Computed values

crystal, system, theory, remark, ¹⁷O quadrupolar coupling constant C_Q [MHz], quadrupolar asymmetry parameter ηQ
low-density amorphous structure of InGaZnO4 at 5.53 grams per cubic centimetre, "O atom (bonded to 2 In and 2 Ga; 2.81 Å from the defect) at an O vacancy holding two H (charge 0; as two H on metals; the missing O was bonded to 3 In and 1 Ga; nearest metals Ga at 1.9 Å, In at 2.3 Å, In at 2.4 Å, In at 2.8 Å and In at 3.6 Å)", DFT-r2SCAN, such values missed their lab check; a learned potential made the glass; includes a lasting rearrangement of the glass, 3.50, 0.79